- Be2Zn2Se3S (Cm): r2SCAN+D3(BJ) (remark: without LO-TO splitting) highest optical phonon frequency at Γ 536 cm-1
- Ba4Zn2SbAsBi2 (Cm), on the lattice of Sr4Zn2SbAsBi2: DFT-PBEsol (remark: without LO-TO splitting) highest optical phonon frequency at Γ 187 cm-1
- tetragonal PdFeOTe (No. 129), uniaxial [110] strain of -1.5%: MACE-MPA-0 (machine-learned potential) (remark: doubtful: this method may have relaxed the cell to another structure than the given one; without LO-TO splitting) highest optical phonon frequency at Γ 489 cm-1
- rhombohedral In4N3Sb (No. 160): DFT-PBEsol (remark: without LO-TO splitting) highest optical phonon frequency at Γ 582 cm-1
- rhombohedral VTiCN (No. 160), under 5 GPa: SevenNet-l3i5 (machine-learned potential) (remark: without LO-TO splitting) highest optical phonon frequency at Γ 654 cm-1
- orthorhombic InGaNBi (No. 31): DFT-r2SCAN (remark: without LO-TO splitting) highest optical phonon frequency at Γ 537 cm-1
- trigonal Ni2In3 (No. 164), (11-20) plane strained biaxially by +2%: DFT-r2SCAN (remark: without LO-TO splitting) highest optical phonon frequency at Γ 199 cm-1
- Mn4GaAl (Cmmm), -3.6% biaxial strain in the (001) plane, other dimensions held: DFT-r2SCAN (remark: without LO-TO splitting) highest optical phonon frequency at Γ 427 cm-1
- tetragonal BeCd4S5 (No. 82), under 2 GPa: DFT-r2SCAN (remark: without LO-TO splitting) highest optical phonon frequency at Γ 508 cm-1
- orthorhombic Rb2AuBr (No. 63), in the unit cell of Rb2AuCl: DFT-PBEsol (remark: without LO-TO splitting) highest optical phonon frequency at Γ 120 cm-1
- tetragonal MgZr2Zn (No. 99): DFT-PBEsol (remark: without LO-TO splitting) highest optical phonon frequency at Γ 236 cm-1
- tetragonal ScNiRhSi2 (No. 119): DFT-HSE06 (remark: without LO-TO splitting) highest optical phonon frequency at Γ 517 cm-1
- monoclinic Rb4AuHCl2 (No. 10): DFT-r2SCAN (remark: without LO-TO splitting) highest optical phonon frequency at Γ 434 cm-1
- cubic Sc2HgIn (No. 225): HISS (remark: without LO-TO splitting) highest optical phonon frequency at Γ 194 cm-1
- trigonal K2CdSnBi2 (No. 156), in the unit cell of K2PbSnBi2: PET-MAD-S 1.6 (machine-learned potential) (remark: without LO-TO splitting) highest optical phonon frequency at Γ 162 cm-1
- trigonal CaRhPtO6 (No. 149): DFT-PBEsol (remark: without LO-TO splitting) highest optical phonon frequency at Γ 631 cm-1
- trigonal Hg3Se2Te (No. 156): PET-OMAD-S (machine-learned potential) (remark: without LO-TO splitting) highest optical phonon frequency at Γ 172 cm-1
- β-WB (Cmcm), +1.2% uniaxial strain along [010]: DFT-r2SCAN (remark: without LO-TO splitting) highest optical phonon frequency at Γ 688 cm-1
- trigonal InAl2P2Bi (No. 156): DFT-PBEsol (remark: without LO-TO splitting) highest optical phonon frequency at Γ 453 cm-1
- tetragonal Ba2SeH2 (No. 139), (100) plane strained biaxially by -1%: DFT-PBEsol (remark: without LO-TO splitting) highest optical phonon frequency at Γ 868 cm-1
- Ga3Al2P3Sb2 (Imm2), -1% biaxial strain in the (001) plane: DFT-r2SCAN (remark: without LO-TO splitting) highest optical phonon frequency at Γ 423 cm-1
- trigonal Ag3AuSn2 (No. 164): DFT-HSE06 (remark: without LO-TO splitting) highest optical phonon frequency at Γ 131 cm-1
- Pt2Cu3 (R-3m): DFT-PBEsol (remark: without LO-TO splitting) highest optical phonon frequency at Γ 255 cm-1
- rhombohedral In6AlP6Sb (No. 160): MACE-MPA-0 (machine-learned potential) (remark: without LO-TO splitting) highest optical phonon frequency at Γ 406 cm-1
- MgRuSn (Pmmm), on the lattice of MgRuGa: HISS (remark: without LO-TO splitting) highest optical phonon frequency at Γ 385 cm-1
- B4N3P (Cm): GFN1-xTB (tight binding) (remark: without LO-TO splitting) highest optical phonon frequency at Γ 1042 cm-1
- orthorhombic PtPd2 (No. 63), uniaxial [001] strain of -1.5%: PET-OMat-S (machine-learned potential) (remark: without LO-TO splitting) highest optical phonon frequency at Γ 208 cm-1
- orthorhombic HfVGa (No. 74): DFT-PBEsol (remark: without LO-TO splitting) highest optical phonon frequency at Γ 340 cm-1
- chalcopyrite cadmium silicon arsenide, [110], [001] shear strain component = +3%: MACE-MPA-0 (machine-learned potential) (remark: without LO-TO splitting) highest optical phonon frequency at Γ 343 cm-1
- orthorhombic IrAsTe (No. 31), (100) plane strained biaxially by -2%: DFT-r2SCAN (remark: without LO-TO splitting) highest optical phonon frequency at Γ 283 cm-1
- tetragonal AgGa2PTe2 (No. 119): DFT-PBEsol (remark: without LO-TO splitting) highest optical phonon frequency at Γ 323 cm-1
- orthorhombic Mg2PbSnS4 (No. 25): MACE-MPA-0 (machine-learned potential) (remark: without LO-TO splitting) highest optical phonon frequency at Γ 263 cm-1